Calculations on the band of the Si-O stretch of O bonded to Mo and Si (mixed with the bend of OH bonded to Si; one mode per cell) at the reacting site after the step O-H* + Mo(NMe2)4 → O-Mo(NMe2)3* + HNMe2 on (101)-oriented alpha-cristobalite SiO2 with 4.9 Q3 Si-OH surface sites per nm² (1.6 nm² per periodic cell) with rev-vdW-DF2 (remark: the product may have lower forms) yield an average length of the bonds undergoing the stretching vibration of 1.610 angstrom.